DFT results

According to DFT-r2SCAN, the O-Ga pair (Oᵢ–Ga_{Si}) in 4H-carborundum [#186] (4H polytype, charge +1, Cs symmetry, local vibrational mode: the highest of 3, mainly a stretch of C-O) has a Δω_harm (¹⁶O → ¹⁸O at the defect O) of -32.0 cm-1 and a Δν_harm (¹²C→¹³C, one C at 1.31 Å from defect O) of -28.4 cm-1.
At the DFT-r2SCAN level, Si on Hf's site next to interstitial H in HfO2 [Pca21] (charge +1, C1 symmetry, local vibrational mode: the 2nd highest of 2, a bend or wag of H across its bond to O) shows a harmonic frequency shift on replacing the defect's hydrogen with deuterium of -318.6 cm-1, a harmonic H/D frequency ratio with the defect's H replaced by D of 1.357 and a harmonic isotopic shift on replacing ¹⁶O with ¹⁸O at a site 0.98 Å from the defect's H of -3.4 cm-1.